Simulation summary

crystal & space group & theory & volume [Å³ per atom] \\
\hline
MgZnHF$_3$ & Cmcm & GGA-PBEsol & 11 \\